DFT results

Formula	Case	Functional	Remark	O K-edge XAS peak cross-section (1st of 2 peaks) [Mb]	σ_abs at O K-edge peak 2 of 2 [Mb]
InGaZnO4 in the amorphous phase	O atom (neighbours Ga at 1.87 Å (which has 4 O), In at 2.09 Å (6 O), In at 2.13 Å (5 O), Zn at 2.31 Å (5 O)), defect-free, quenched sample 7, rearranged to a lower-energy structure, broadened by 1 eV, energy axis aligned to the experimental ZnO peak	r²SCAN with half a core hole	not checked against measurements; a learned potential made the glass	1.25	0.92